First-principles data

We ran r²SCAN on Sr₂Mg₂P₃ in C2/m, No. 12 and found that its hole effective mass along the b axis is 0.30 m0, its m* of holes at 9° from the normal to (001) is 1.3 m0 and its hole effective mass mh* at 9° from [100] is 4.9 m0. We ran r²SCAN on La₃Rh₂IrSn₃ in P6̄2m, No. 189 and found that its La 5d partial density of states at the Fermi level per eV per La atom is 0.85, its La 4f partial density of states at the Fermi level per eV per La atom is 0.11, its Rh 4d partial density of states at the Fermi level per eV per Rh atom is 0.55, its Ir 5d partial density of states at the Fermi level per eV per Ir atom is 0.52, its Sn 5s partial density of states at the Fermi level per eV per Sn atom is 0.025 and its Sn 5p partial density of states at the Fermi level per eV per Sn atom is 0.67.